Computed values

Fe3Au3O8 [R32], -3% biaxial strain in the (0001) plane | DFT (PBEsol) | magnetic moment: 0.57 μ_B/atom
LaMn3Si2 [P6/mmm], spins ferromagnetic | DFT (PBE) | magnetic moment: 0.90 μ_B/atom
LaVO$_3$ (lanthanum vanadium trioxide) [R$\bar{3}$c, No. 167], under +4.5% shear between [11$\bar{2}$0] and [1$\bar{1}$00] | DFT (PBEsol) | magnetic moment: 0.40 μ_B/atom
MnZnSe$_2$ [P$\bar{6}$m2, No. 187] | DFT-LDA | magnetic moment: 1.20 μ_B/atom
TiFePt3Ni3 [P-4m2], on the lattice of CoFePt3Ni3 | DFT (PBE) | magnetic moment: 0.66 μ_B/atom
SbVSe$_4$ [P$\bar{6}$m2, No. 187] | PBE+D3(BJ) | magnetic moment: 0.15 μ_B/atom
CoNi$_3$ [Cmmm, No. 65], +2% (001) biaxial strain | vdW-DF-cx | magnetic moment: 0.88 μ_B/atom [experimental value: unstrained Co0.25Ni0.75 (alloy, fcc, Fm-3m): saturation moment per atom = 0.876 μB (298 K)]
Co$_3$NiCu [R3m, No. 160], uniaxial strain ∥ [0001]: +0.8% | DFT (PBE) | magnetic moment: 1.10 μ_B/atom